Mo4Te5Se2S, atomically thin sheet
functional: r2SCAN
remark: doubtful
electron affinity: 3.89 eV

CoGa4Al (space group I4/mcm), lead replacing aluminum (PbAl), 1/4 substitution
functional: rMS-RPBEl
remark: doubtful: it includes the strain energy of another functional's geometry
substitution energy: 1.53 eV

La5ScZn4, slab cut parallel to the (110) plane, ~8 Å thick, outermost Zn replaced by Hg
functional: r2SCAN
density of states within about 0.2 eV of the Fermi level: 1.017 states/eV per atom

Nb4B2SnAs(11-20) slab (space group P-6m2), t_film = 6.6 Å
functional: SOGGA
remark: doubtful: it includes the strain energy of another functional's geometry
surface energy: 2.88 J/m²

Sc4SbTe2S2 (space group C2/m)
functional: LDA
density of states within about 0.4 eV of the Fermi level: 0.350 states/eV per atom

TaPt (space group P4/mmm)
functional: r²SCAN+SOC
calculated band gap: 0.00 eV
observed: TaPt (phase not stated): band gap = 0 eV (a metal, no gap)

plutonium(III) chloride (PuCl3) (space group P63/m), (0001) slab, t_film = 4.2 Å
functional: PBEsol
remark: doubtful
density of states within about 0.2 eV of the Fermi level: 1.907 states/eV per atom
spin polarisation near the Fermi level: 100 %

Co5Pd3 (space group P3m1)
functional: PBEsol
formation energy: 0.08 eV per atom

Pd4Ag2Cu3 (space group C2/m)
functional: PBEsol
density of states within about 0.4 eV of the Fermi level: 0.570 states/eV per atom

Sc2Se2Te(100) slab (space group Immm), t_film = 3.9 Å
functional: HSE06
calculated smallest direct gap: 2.182 eV

ordered ZnS0.25Se0.75 (space group I-42m), bromine replacing selenium (BrSe) (site 2 of 2), 1/12 substitution
functional: mBEEF
remark: doubtful: it includes the strain energy of another functional's geometry
substitution energy: 1.79 eV

Ti4MoWSe2Te10 (space group Cm)
functional: r2SCAN
remark: doubtful: it includes the strain energy of another functional's geometry
energy of mixing from Ti2MoSeTe5 and Ti2WSeTe5 in the Cm structure: -0.285 meV/atom